[HSE06] Ge₂O₇Pb₂Zn (P-42₁m, tetragonal), P = 3 GPa: onset energy of strong light absorption (abs. coeff. 10/μm) = 4.902 eV, R(589 nm) = 11.34 %, optical constant n at 589 nm = 2.015, optical constant k at λ = 589 nm = 0.000, optical constant n at 193 nm = 2.331, optical constant k at λ = 193 nm = 0.750
[r2SCAN] O₆Pd₃Zn (Cmmm, orthorhombic): onset energy of strong light absorption (abs. coeff. 10/μm) = 1.499 eV, R(589 nm) = 45.46 %, optical constant n at 589 nm = 4.063, optical constant k at λ = 589 nm = 2.040, optical constant n at 193 nm = 1.508, optical constant k at λ = 193 nm = 1.626
[PBEsol] LaO₄Rb₂Y (P2/m, monoclinic): onset energy of strong light absorption (abs. coeff. 10/μm) = 4.171 eV, R(589 nm) = 12.20 %, optical constant n at 589 nm = 2.074, optical constant k at λ = 589 nm = 0.000, optical constant n at 193 nm = 2.084, optical constant k at λ = 193 nm = 0.910
[PBEsol] CdCu₂Se₄Si (I-42m, tetragonal), in the unit cell of Cu₂CdGeSe₄: onset energy of strong light absorption (abs. coeff. 10/μm) = 1.615 eV, R(589 nm) = 31.12 %, optical constant n at 589 nm = 3.269, optical constant k at λ = 589 nm = 0.872, optical constant n at 193 nm = 1.925, optical constant k at λ = 193 nm = 2.048
[r2SCAN] Cd₃HgS₄ (Amm2, orthorhombic), +0.75% (010) biaxial strain: onset energy of strong light absorption (abs. coeff. 10/μm) = 2.562 eV, R(589 nm) = 19.92 %, optical constant n at 589 nm = 2.577, optical constant k at λ = 589 nm = 0.280, optical constant n at 193 nm = 2.150, optical constant k at λ = 193 nm = 1.164
[PBEsol] AgCa₂Cl₆Li (R3, rhombohedral), P = 1 GPa: onset energy of strong light absorption (abs. coeff. 10/μm) = 4.979 eV, R(589 nm) = 10.22 %, optical constant n at 589 nm = 1.940, optical constant k at λ = 589 nm = 0.000, optical constant n at 193 nm = 2.485, optical constant k at λ = 193 nm = 0.715
[r2SCAN] CdGeK₂Se₄ (I-4, tetragonal): onset energy of strong light absorption (abs. coeff. 10/μm) = 2.750 eV, R(589 nm) = 19.99 %, optical constant n at 589 nm = 2.617, optical constant k at λ = 589 nm = 0.036, optical constant n at 193 nm = 1.990, optical constant k at λ = 193 nm = 1.494
[optPBE-vdW] BaZrO3 (I4/mcm), +6.75% shear strain between [100] and [001]: onset energy of strong light absorption (abs. coeff. 10/μm) = 3.962 eV, R(589 nm) = 15.51 %, optical constant n at 589 nm = 2.300, optical constant k at λ = 589 nm = 0.000, optical constant n at 193 nm = 1.850, optical constant k at λ = 193 nm = 1.338
[r2SCAN] Cu2HgSiSSe3 (Cm): onset energy of strong light absorption (abs. coeff. 10/μm) = 1.639 eV, R(589 nm) = 28.02 %, optical constant n at 589 nm = 3.019, optical constant k at λ = 589 nm = 0.790, optical constant n at 193 nm = 2.228, optical constant k at λ = 193 nm = 1.722
[PBEsol] thortveitite-type As₂Mg₂O₇, +1% [010] uniaxial strain: onset energy of strong light absorption (abs. coeff. 10/μm) = 4.478 eV, R(589 nm) = 9.782 %, optical constant n at 589 nm = 1.910, optical constant k at λ = 589 nm = 0.000, optical constant n at 193 nm = 1.945, optical constant k at λ = 193 nm = 0.426
[r²SCAN50] AlNaS₂ (R3m, rhombohedral): onset energy of strong light absorption (abs. coeff. 10/μm) = 6.741 eV, R(589 nm) = 11.15 %, optical constant n at 589 nm = 2.003, optical constant k at λ = 589 nm = 0.000, optical constant n at 193 nm = 2.578, optical constant k at λ = 193 nm = 0.079
[HSE06] CuSc2AlO5 (P3m1): onset energy of strong light absorption (abs. coeff. 10/μm) = 4.629 eV, R(589 nm) = 12.55 %, optical constant n at 589 nm = 2.090, optical constant k at λ = 589 nm = 0.105, optical constant n at 193 nm = 2.125, optical constant k at λ = 193 nm = 0.412
[HSE06] trirutile O₆Ta₂Zn, +0.5% (100) biaxial strain: onset energy of strong light absorption (abs. coeff. 10/μm) = 4.944 eV, R(589 nm) = 14.31 %, optical constant n at 589 nm = 2.217, optical constant k at λ = 589 nm = 0.000, optical constant n at 193 nm = 2.573, optical constant k at λ = 193 nm = 1.399
[HSE06] tetragonal InTe (I4/mcm, tetragonal), +0.8% [001] uniaxial strain: onset energy of strong light absorption (abs. coeff. 10/μm) = 1.962 eV, R(589 nm) = 40.20 %, optical constant n at 589 nm = 4.382, optical constant k at λ = 589 nm = 0.587, optical constant n at 193 nm = 1.121, optical constant k at λ = 193 nm = 2.219
[PBEsol] Cs₂F₆LiRh (Fm-3m, cubic): onset energy of strong light absorption (abs. coeff. 10/μm) = 4.991 eV, R(589 nm) = 8.077 %, optical constant n at 589 nm = 1.792, optical constant k at λ = 589 nm = 0.044, optical constant n at 193 nm = 1.998, optical constant k at λ = 193 nm = 1.730
[HSE06] Cl₄Cs₂I₂Sn (I4/mmm, tetragonal): onset energy of strong light absorption (abs. coeff. 10/μm) = 3.584 eV, R(589 nm) = 9.726 %, optical constant n at 589 nm = 1.906, optical constant k at λ = 589 nm = 0.000, optical constant n at 193 nm = 2.286, optical constant k at λ = 193 nm = 0.641